With PBEsol, we obtain for the Ta_Al defect in w-AlN (neutral, 2 unpaired electrons) a distance from Ta to N (the 3 nearest N) of 2.02 Å, a stretching force constant between Ta and N (the 3 nearest N) of 15.6 eV/Å², a distance from Ta to N (the 4th nearest N) of 2.20 Å and a stretching force constant between Ta and N (the 4th nearest N) of 6.9 eV/Å².